Formula	Symmetry	Theory	Elastic stiffness coefficient c13 [GPa]	Elastic stiffness coefficient c33 [GPa]	Elastic stiffness coefficient c44 [GPa]	νH	Polycrystalline longitudinal sound velocity [km s⁻¹]	Aggregate shear-wave velocity VS [km s⁻¹]
BeCd2Zn3Te6	P3m1	GGA-PBEsol	29.89	92.67	17.37	0.313	3.610	1.884